- Hf2Fe3Sn (space group P63/mmc), neutral Fe-site vacancy, 36-atom simulation cell: DFT-r2SCAN mean density of states in a window of roughly ±0.4 eV centred on EF 0.628 states/eV per atom, spin polarization near the Fermi level -17.62 %, largest local magnetic moment (spin contribution) 2.579 μ_B